Calculated properties

PBEsol gives a neutral Zn vacancy defect in monoclinic potassium tetrabromozincate (P21/m) (28-atom simulation cell, with respect to the elemental phases) a formation energy of 4.14 eV. r²SCAN gives Ti substituting for Nb (next to 2 As and 4 P) in TaNbAsP (P1) (1 in 12) (remark: doubtful: it includes the strain energy of another functional's geometry) a substitution energy of -0.19 eV. r²SCAN gives tetragonal ZnNbTi2 (P4/mmm) a density of states within about 0.4 eV of the Fermi level of 0.962 states/eV per atom. SevenNet-0 (machine-learned potential) gives a neutral S vacancy (site 2 of 3) in a sheet of FeNb2S6 (27-atom cell, from the pure elements) (remark: doubtful: it relaxed to a cell whose proportions differ from the given one's by over 8%) a formation energy of 1.19 eV. PBEsol gives tetragonal SrSnO3 (I4/mcm) a formation energy of -2.34 eV/atom. r²SCAN gives a Sb-for-Se substitution in rhombohedral Cd6MgSeTe6 (R3m) (1 out of 4) a lattice constant a of 4.602 Å, a lattice constant c of 78.41 Å, a mean distance from the doped site to its 4 nearest neighbours of 2.844 Å and a change in volume per atom of 0.766 %. PBEsol gives tetragonal Al2Au2Dy (P4/nmm) a lattice constant a of 4.310 Å, a lattice constant c of 10.44 Å, a density of 10.45 g/cm³, a mean distance to the nearest neighbour of 2.663 Å and a shortest distance between two atoms of 2.455 Å. HSE06 gives rhombohedral ScRbTe2(11-20) (R-3m) (8.5 Å thick film) a calculated band gap of 2.16 eV. PET-OMat-S (machine-learned potential) gives a Fe-for-Pt substitution in tetragonal Al3CuNi3Pt (P4mm) (1 out of 4) a substitution energy of 1.39 eV. HSE06+D3(BJ) predicts that a freestanding sheet of triclinic ReWS4 (P-1) (1 layer thick) (remark: doubtful: it includes the strain energy of another functional's geometry) has a formation energy of -0.61 eV/atom. rVV10 gives a freestanding sheet of monoclinic MoNbSe4 (C2/m) (1 layer thick) a work function of 5.59 eV. r²SCAN predicts that a Zr-for-Hg substitution in wurtzite-stannite HgCu2SiS4 (1 out of 4) has a calculated widest gap near the Fermi level of 0.436 eV and a calculated gap between filled and empty levels of 0.436 eV. TM gives monoclinic Cd5SSeTe3(010) (Cm) (4.4 Å thick film) an ionization potential of 5.63 eV. HSE06 predicts that trigonal NiCo3Ru2 (P3m1) (remark: doubtful: it includes the strain energy of another functional's geometry) has a formation energy of 0.05 eV/atom. PBEsol predicts that a Cu-for-Zn substitution (site 2 of 3) in orthorhombic SnIn3Zn4Ba2 (C222) (1 out of 12) has a density of states within about 0.4 eV of the Fermi level of 0.443 states/eV per atom. HSE06+D3(BJ) predicts that Ga substituting for Sn (site 3 of 3) in NbSn3S7Se (P3m1) (1 in 9) has a substitution energy of 0.82 eV.